Task: estimate the r2SCAN+rVV10 result for the mercury protactinium chloride Hg2PaCl5 (space group I4/mmm, tetragonal).
Answer: average partial charge on mercury by Bader partitioning 0.26 e, average partial charge on protactinium by Bader partitioning 2.56 e and average partial charge on chlorine by Bader partitioning -0.62 e

Task: estimate the r²SCAN result for the cesium lithium gadolinium oxide CsLiGd2O4 (space group Cmcm, orthorhombic).
Answer: V/N 16 A^3/atom

Task: estimate the r2SCAN+SOC result for Lu2O2(SO4) (space group C2/c).
Answer: valence-band spin splitting 0.00 meV, spin-splitting parameter α of the valence band 0.00 eV Å, spin-orbit-induced spin splitting in the conduction band 0.00 meV and coefficient α of the linear-in-k spin splitting in the conduction band 0.00 eV Å

Task: estimate the r2SCAN+rVV10 result for the 121Sb Mössbauer effect in BiSb3Te6 (space group P21/m, monoclinic).
Answer: mean isomer shift δ with respect to InSb -5.79 mm/s

Task: estimate the r2SCAN+rVV10 shifted to the HSE06 gap result for the cesium copper bromide Cs3Cu2Br5 (space group Pnma, orthorhombic).
Answer: zero-frequency electronic refractive index 1.77, ε_inf 3.13, optical constant n at 589 nm 1.80, zero-frequency electronic birefringence Δn(0) 0.028, Δn at 589 nm 0.031 and Abbe number 32

Task: estimate the r2SCAN+rVV10 result for the rubidium lithium cadmium sulfide RbLiCdS2 (space group C2/m, monoclinic).
Answer: V/N 26 A^3/atom

Q: What does r²SCAN give for the Mn-Cu-Au compound MnCu6Au5 (space group Immm, orthorhombic)?
A: The absolute value of the spin moment μ_S at the Mn site (SOC included) is 4.12 Bohr magnetons and the total spin mag. moment incl. SO coupling is 4.46 μB per formula unit.

Task: estimate the r²SCAN result for the Mn-Cu-Zn compound MnCu5Zn8 (space group C2, monoclinic).
Answer: V/N 14 A^3/atom